Calculations on MgPb2SSe2 (Cmc2_1) with DFT (r2SCAN) yield a ⟨ε∞⟩ of 10.10 and a static refractive index n(0) averaged over directions of 3.178. With DFT-PBEsol, we obtain for Hf2ZrPtS8 (C2/m) (remark: doubtful) a ⟨ε∞⟩ of 10.88 and a static refractive index n(0) averaged over directions of 3.299.